Calculated properties

crystal; symmetry; case; functional; result; lab value
Fe3CoGa; No. 8; -; r²SCAN+rVV10; "mass density 8.32 g/cm3; ΔE vs. competing phases 59 meV/atom; cohesive energy 4.68 eV atom⁻¹; density of states at the Fermi energy 0.45 per eV per atom"; -
Y2NS; No. 166; -; r2SCAN meta-GGA; "mass density 5.24 g/cm3; ΔE vs. competing phases 9 meV/atom; cohesive energy 6.10 eV atom⁻¹; density of states at the Fermi energy 0.31 per eV per atom"; -
Rb2InGe4As7; No. 8; -; r²SCAN+rVV10; "mass density 4.73 g/cm3; ΔE vs. competing phases 38 meV/atom; cohesive energy 3.26 eV atom⁻¹; density of states at the Fermi energy 0.08 per eV per atom"; -
2H-silver cobalt oxide; No. 194; -; r²SCAN+U+rVV10; "mass density 7.65 g/cm3; ΔE vs. competing phases -93 meV/atom"; -
ZrSi2-type hafnium disilicide; -; no spin; r2SCAN meta-GGA; "mass density 8.02 g/cm3; cohesive energy 5.82 eV atom⁻¹; density of states at the Fermi energy 0.212 per eV per atom"; HfSi2 (Cmcm): density 8 g/cm³
CaCuGa; No. 12; -; r2SCAN meta-GGA; "mass density 4.92 g/cm3; ΔE vs. competing phases 23 meV/atom; cohesive energy 3.31 eV atom⁻¹; density of states at the Fermi energy 0.43 per eV per atom"; -
Mn5Co6Al; No. 65; -; r2SCAN meta-GGA; "mass density 7.95 g/cm3; ΔE vs. competing phases 50 meV/atom; cohesive energy 4.20 eV atom⁻¹; density of states at the Fermi energy 0.58 per eV per atom"; -
Ba2MgAsP; No. 36; -; r2SCAN meta-GGA; "mass density 4.25 g/cm3; ΔE vs. competing phases 8 meV/atom; cohesive energy 3.64 eV atom⁻¹"; -
W3O8; No. 55; -; r²SCAN+U+rVV10; "mass density 8.12 g/cm3; ΔE vs. competing phases 26 meV/atom; density of states at the Fermi energy 0.07 per eV per atom"; -
Cd2ZnS3; Cmc21; -; r²SCAN+rVV10; "mass density 4.66 g/cm3; ΔE vs. competing phases 3 meV/atom; cohesive energy 3.09 eV atom⁻¹"; -
Ti6GaSi; No. 187; -; r2SCAN meta-GGA; "mass density 5.06 g/cm3; ΔE vs. competing phases 25 meV/atom; cohesive energy 4.87 eV atom⁻¹; density of states at the Fermi energy 0.57 per eV per atom"; -
Eu3In; P63/mmc; -; r²SCAN+rVV10; "mass density 7.32 g/cm3; ΔE vs. competing phases 13 meV/atom; cohesive energy 2.82 eV atom⁻¹; density of states at the Fermi energy 0.65 per eV per atom"; -
KCuF4; I4/mcm; -; r²SCAN+U; "mass density 3.24 g/cm3; ΔE vs. competing phases 42 meV/atom"; -
La3Ir2; R-3; -; r2SCAN meta-GGA; "mass density 9.97 g/cm3; ΔE vs. competing phases 10 meV/atom; cohesive energy 5.94 eV atom⁻¹; density of states at the Fermi energy 0.80 per eV per atom"; -
brucite Mg(OH)2; P-3m1; -; r2SCAN meta-GGA; "mass density 2.42 g/cm3; cohesive energy 4.28 eV atom⁻¹"; density 2.4 g/cm³ (293 K), cohesive energy 2005.9 kJ/mol (298 K)
chromium dioxide (CrO2); No. 62; -; r²SCAN+U; "mass density 4.47 g/cm3; ΔE vs. competing phases 76 meV/atom; density of states at the Fermi energy 0.14 per eV per atom"; CrO2 (P42/mnm): density 4.9 g/cm³
TaTe5; No. 63; -; r²SCAN+rVV10; "mass density 7.19 g/cm3; ΔE vs. competing phases 67 meV/atom; cohesive energy 3.66 eV atom⁻¹; density of states at the Fermi energy 0.47 per eV per atom"; -
CaAl2O4; P4122; -; r2SCAN meta-GGA; "mass density 3.58 g/cm3; ΔE vs. competing phases 177 meV/atom; cohesive energy 6.10 eV atom⁻¹"; CaAl2O4 (P21/c): density 2.981 g/cm³ (298 K)
HeMo54; No. 115; no spin; r2SCAN meta-GGA; "mass density 10.13 g/cm3; cohesive energy 5.43 eV atom⁻¹; density of states at the Fermi energy 0.579 per eV per atom"; -
YSb3Te6; No. 11; -; r²SCAN+rVV10; "mass density 6.08 g/cm3; ΔE vs. competing phases 33 meV/atom; cohesive energy 3.26 eV atom⁻¹"; -
Zr36CrGe17N18; No. 38; -; GGA-PBEsol; "mass density 7.19 g/cm3; ΔE vs. competing phases 128 meV/atom; density of states at the Fermi energy 0.42 per eV per atom"; -
Bi6MoO12; R-3; -; r2SCAN meta-GGA; "mass density 8.76 g/cm3; ΔE vs. competing phases 30 meV/atom; cohesive energy 4.26 eV atom⁻¹"; -
MoCr7; No. 166; -; r2SCAN meta-GGA; "mass density 7.16 g/cm3; ΔE vs. competing phases 57 meV/atom; cohesive energy 3.70 eV atom⁻¹; density of states at the Fermi energy 0.15 per eV per atom"; -
Zr24W7MoN48; No. 8; -; r2SCAN meta-GGA; "mass density 7.05 g/cm3; ΔE vs. competing phases 2 meV/atom; cohesive energy 6.75 eV atom⁻¹"; -